Pb2HfRuO6 in I4mm / SevenNet-0 (machine-learned potential) (remark: without LO-TO splitting) / top optical phonon: 731 cm-1
HfSiO4 in F-43m / HSE06@PBE / calculated smallest direct gap: 6.356 eV
ZrTiSe₂Te₂, nanosheet, under an in-plane biaxial strain of +3% / PBE / mean distance to the nearest neighbour: 2.691 Å / height between the outermost atoms: 3.282 Å / shortest distance from Ti to its first shell of neighbours: 2.592 Å / longest distance from Ti to its first shell of neighbours: 2.851 Å
HfZr₂GeO₈ in Amm2, #38 / r2SCAN (remark: doubtful) / hole mass (harmonic mean over directions): 1.712 m_e
SrAu₂As₂ in P4/nmm, #129 / PBE / density of states within about 0.2 eV of the Fermi level: 0.401 states/eV per atom
ZrPtS₂Se₂ in P3m1, #156 / PBE+D3(BJ) / volume: 22 Å³/atom
Mn₆AuGaC₂ in P4/mmm, #123, (100) in-plane biaxial strain of +1% / optB88-vdW (remark: doubtful: it includes the strain energy of another functional's geometry) / energy relative to the unstrained cell: 1.833 meV/atom
Sr2MgWO6 in I4/m, at 20 GPa / PBE / volume: 11 Å³/atom
PtAu7 in Fm-3m / PBE / calculated band gap: 0.0 eV
Sc2RuFeO6 in R3 / PET-OMat-S (machine-learned potential) / shear modulus (Hill average): 56.89 GPa / Young's modulus (Hill average): 154.2 GPa / elastic constant C11: 270.6 GPa / elastic constant C12: 148.6 GPa / elastic constant C13: 138.7 GPa / elastic constant C33: 219.4 GPa
Ni5AuSn2 in Amm2, -3% uniaxial strain along [010] / PET-OMat-S (machine-learned potential) / energy relative to the unstrained cell: 6.109 meV/atom / uniaxial stress, positive in tension: -4.855 GPa
MgSiN₂ in R3m, #160, (0001) in-plane biaxial strain of +3% / PET-OMat-S+D3(BJ) (machine-learned potential) / energy relative to the unstrained cell: 22.30 meV/atom / mean in-plane stress, positive in tension: 10.38 GPa